First-principles data

Crystal  System  Method  Remark  Result
neutral Sn atom interacting with a neutral La atom in vacuum  lowest-energy electronic solution found, head-on encounter, energy as ECM  scalar-relativistic LDA  not checked against measurements  minimum approach distance at an energy of 1 eV 2.108 Å; minimum approach distance at an energy of 3 eV 2.019 Å; minimum approach distance at an energy of 10 eV 1.835 Å; minimum approach distance at an energy of 30 eV 1.593 Å; minimum approach distance at an energy of 100 eV 1.276 Å; minimum approach distance at an energy of 300 eV 1.001 Å
neutral Al atom interacting with a neutral W atom in vacuum  lowest-energy electronic solution found, head-on encounter, energy as ECM  scalar-relativistic r2SCAN  not checked against measurements  minimum approach distance at an energy of 300 eV 0.782 Å; minimum approach distance at an energy of 1000 eV 0.552 Å; minimum approach distance at an energy of 3000 eV 0.3838 Å
neutral Al atom interacting with a neutral Ge atom in vacuum  lowest-energy electronic solution found, head-on encounter, energy as ECM  scalar-relativistic Hartree-Fock  not checked against measurements  minimum approach distance at an energy of 1000 eV 0.4681 Å; minimum approach distance at an energy of 3000 eV 0.3109 Å
neutral Mg atom interacting with a neutral Xe atom in vacuum  lowest-energy electronic solution found, head-on encounter, energy as ECM  scalar-relativistic MP2  not checked against measurements  minimum approach distance at an energy of 1 eV 2.626 Å; minimum approach distance at an energy of 3 eV 2.188 Å; minimum approach distance at an energy of 10 eV 1.775 Å; minimum approach distance at an energy of 30 eV 1.424 Å; minimum approach distance at an energy of 100 eV 1.052 Å; minimum approach distance at an energy of 300 eV 0.789 Å